Task: estimate the optB88-vdW result for Ni(Co) in B2 AlCo (#221) (1-in-16 replacement) (remark: doubtful: it includes the strain energy of another functional's geometry).
Answer: substitutional energy 0.06 eV